{"formula": "amorphous InGaZnO4", "case": "O atom (neighbours Ga at 1.81 Å (which has 4 O), In at 2.12 Å (6 O), In at 2.32 Å (6 O)), quenched, defect-free, sample ID 5, 1 eV broadening applied, energy calibrant: measured ZnO peak", "xc": "r2SCAN with a full core hole", "remark": "such values missed their lab check; a learned potential made the glass", "energy of the 5th of 5 peaks in the oxygen K-edge X-ray absorption spectrum [eV]": 545.1}